DFT results

We ran PET-OMat-S (machine-learned potential) on the (110) surface of Sc5ZrAu4 [P4/mmm] (9.4 Å film) and found that its surface energy σ is 1.07 J m-2.

We ran GGA-PBEsol on a (010)-oriented NbVMo2B4 surface [Amm2] (6.3-Å-thick slab) and found that its surface energy σ is 4.21 J m-2.

We ran r²SCAN on the (11-20) surface of Ge5S2Se2Te [R3m] (5.9 Å film) and found that its surface energy σ is 0.31 J m-2.

When a (001)-oriented Rh4InSn6 surface [I-42m] (9.7-Å-thick slab) is calculated with PET-MAD-S 1.6 (machine-learned potential), the surface energy σ is 1.17 J m-2.

When a (11-20)-oriented Sc4InC2S surface [P-6m2] (5.0-Å-thick slab) is calculated with HISS (remark: doubtful: it includes the strain energy of another functional's geometry), the surface energy σ is 1.81 J m-2.

When a (010)-oriented U2SbAsSe2 surface [P2_1/m] (8.0-Å-thick slab) is calculated with MACE-MPA-0 (machine-learned potential), the surface energy σ is 0.86 J m-2.

We ran r2SCAN+D3(BJ)-ATM+SOC on a (100)-oriented HfZrAg surface [I4mm] (4.8-Å-thick slab) (remark: doubtful: it includes the strain energy of another functional's geometry) and found that its surface energy σ is 2.10 J m-2.

We ran MEAM (force field) on a (10-10)-oriented FeCoNi2 surface [P-3m1] (6.4-Å-thick slab) and found that its surface energy σ is 1.85 J m-2.

We ran DFT-LDA on a (100)-oriented BaBiS2F surface [P4/nmm] (6.3-Å-thick slab) (remark: doubtful: it includes the strain energy of another functional's geometry) and found that its surface energy σ is 0.73 J m-2.

We ran r²SCAN on a (100)-oriented MgPd7Sb2As2 surface [C2/m] (8.1-Å-thick slab) and found that its surface energy σ is 0.93 J m-2.

We ran optB88-vdW on the (100) surface of SrCo2Ga2 [P4/nmm] (6.2 Å film) (remark: doubtful: it includes the strain energy of another functional's geometry) and found that its surface energy σ is 1.33 J m-2.

When a (110)-oriented Fr2Se surface [Fm-3m] (6.0-Å-thick slab) is calculated with GGA-PBEsol, the surface energy σ is 0.16 J m-2.